DFT results

At the r²SCAN level, monoclinic BaBi<sub>2</sub>O<sub>4</sub> (No. 12) shows a volume of 20.4 Å³/atom.
According to PET-OMAD-S (machine-learned potential), CSi4 (C2/m) has a volume of 15.5 Å³/atom.
According to PBEsol, monoclinic YVOSe<sub>2</sub> (No. 12) has a volume of 17.2 Å³/atom.
At the rMS-RPBEl level, orthorhombic RhGaS (No. 31) (uniaxial strain ∥ [010]: -1%) shows a volume of 16.1 Å³/atom.